Simulation summary

sigma-9 (221)[1-10] symmetric tilt grain boundary in bcc Mo containing Sn, most compressed Mo substitutional site, solute coverage 1/0.89 nm⁻²
functional: DFT (r2SCAN)
remark: this method missed its lab check
segregation energy from a substitutional site in bulk Mo (negative if bound): -0.35 eV